compound	symmetry	system	method	remark	surface energy [J/m²]
HfAgZn intermetallic	I4mm	(110)-oriented surface, 10.8 Å thick film	DFT (LDA)	doubtful: it includes the strain energy of another functional's geometry	1.64